TiCrNb₂C₄ in C2/m, no. 12 by DFT-r2SCAN -> magnetic moment 0.3 μB/atom